Computed values

amorphous InGaO_x (In/Ga = 3/1), O atom (neighbours In at 2.05 Å (which has 5 O), In at 2.11 Å (6 O), In at 2.12 Å (5 O)), undefected host, quenched structure no. 8, broadening width 1 eV, energies corrected to reproduce the experimental peak in ZnO by r2SCAN with a full core hole (remark: such values missed their lab check; a learned potential made the glass) -> X-ray absorption peak energy Ep (O K edge, 5th of 5 peaks) 546.2 eV